When B substituting for C (site 3 of 4) in 8H-SiC (P63mc) (12.5% B) is calculated with rSCAN, the computed energy gap between occupied and unoccupied states is 0.000 eV.
When SnPtS2Se2 (Pm) is calculated with PBE+D3(BJ), the V/N is 21.3 Å³/atom.
When InAlGa2PAs3 (Pm) is calculated with r2SCAN meta-GGA, the max. Γ phonon freq. (computed cell) is 405.4 cm-1 and the mixing energy relative to InGa3PAs3 and InAl3PAs3 in the Pm structure is -3.209 meV per atom.
We ran DFT-LDA on Hf4TeS3O20 (Pm) (remark: doubtful) and found that its hole effective mass (harmonic mean over directions) is 1.754 m0.
When the Pt_Ni defect in CoNiCu4 (R-3m) (1 in 4) is calculated with SevenNet-0 (machine-learned potential) (remark: doubtful: it relaxed to a cell whose proportions differ from the given one's by over 8%), the ΔE_sub is -0.52 eV.
When a (001) film of HfO2 (about 13 Å thick) is calculated with HSE06@PBE, the electron affinity (EA) is 1.76 eV.
We ran r2SCAN+D3(BJ) on a 2D form of GaTeCl (Pnnm) (2 layers) and found that its ⟨d_NN⟩ is 2.330 Å, its z_max − z_min of the atomic positions is 12.46 Å and its average layer-to-layer distance is 7.257 Å.
We ran PET-OMAD-S+D3(BJ) (machine-learned potential) on K4AgAuAs2 (C2/m) and found that its formation energy is -0.43 eV per atom.
We ran PW91 on the v_Ga× defect (site 1 of 5) in Ga5AlN4P2 (P3m1) (36-atom cell, from the pure elements) (remark: doubtful: it includes the strain energy of another functional's geometry) and found that its formation enthalpy is -0.38 eV.
We ran PET-OMAD-S+D3(BJ) (machine-learned potential) on In6As3Sb2P (P31m) and found that its polycrystalline longitudinal sound velocity is 3.837 km s⁻¹, its isotropic aggregate V_S is 1.962 km s⁻¹ and its Debye temperature (elastic) is 213.7 K.
We ran LAK on pyrite-type TiO2 (remark: doubtful: it includes the strain energy of another functional's geometry) and found that its formation energy is -3.18 eV per atom. Experimentally, TiO2 (phase not stated) has a formation enthalpy of -944.7 kJ/mol, or -3.2639 eV/atom (from enthalpy of combustion of the metal).
When the (100) surface of SnSiO4 (Pmn21) (7.4 Å film) is calculated with PBEsol+D3(BJ) (remark: doubtful: it includes the strain energy of another functional's geometry), the γ_surf is 2.06 J m-2.
We ran DFT (PBE) on hexagonal close-packed Pt and found that its length of lattice vector a is 2.758 Å, its lattice parameter c is 4.776 Å, its crystal density is 20.59 g/cm3, its ⟨d_NN⟩ is 2.758 Å and its shortest nearest-neighbor distance is 2.758 Å. As measured, Pt (Fm-3m) has a density of 21.45 g/cm³ (pure).
When a (11-20) slab of Na3LiS4 (P-6m2) (10.8 Å film) is calculated with vdW-DF, the E_vac − E_VBM is 4.11 eV.
When a (11-20) slab of KCaCO3F (P-6m2) (7.7 Å film) is calculated with DFT (PBE), the electron affinity (EA) is 1.87 eV.
When Ga substituting for Ti in a sheet of ZrTiP2Cl2 (1 in 6) is calculated with DFT (PBEsol) (remark: doubtful), the electron affinity (EA) is 5.85 eV.
When the N_i× defect in Ni3N (P6_322) (24-atom cell) is calculated with DFT (PBE), the density of electronic states g(E) within roughly 0.4 eV on either side of the Fermi level is 0.619 states/eV per atom.
When a (010) slab of HfZrO4 (P2_1/m) (3.6 Å film) is calculated with DFT (PBE), the γ_surf is 0.81 J m-2.
When a (010) slab of Ni2GeSi (Pmc2_1) (11.3 Å film) is calculated with PET-OMat-S (machine-learned potential), the γ_surf is 1.80 J m-2.
When the C_N defect (next to 2 Ge and 2 Hf) in Hf3Ge3N8 (Imm2) (12.5% C) is calculated with RPBE, the total magnetization of the cell is 0.999 Bohr magnetons and the maximum local spin moment is 0.534 Bohr magnetons.
When PbSi2Ge3 (Pmn21) is calculated with PET-OMAD-S (machine-learned potential), the Debye temperature (elastic) is 272.6 K.
When Si substituting for P (next to 2 Ga and 2 In) in InGa2P3 (Imm2) (under -1% of biaxial strain in the (001) plane (on the ordered crystal's own axes), 16.7% Si) is calculated with DFT (PBEsol), the computed largest energy gap near the Fermi level is 0.666 eV and the computed energy gap between occupied and unoccupied states is 0.000 eV.
When ZrTiPt2Si4 (Pm) is calculated with DFT (PBEsol), the density of electronic states g(E) within roughly 0.4 eV on either side of the Fermi level is 0.473 states/eV per atom.
When Ce2Al2GeSi (Imm2) is calculated with DFT (PBE), the net magnetization is 0.31 μ_B/atom.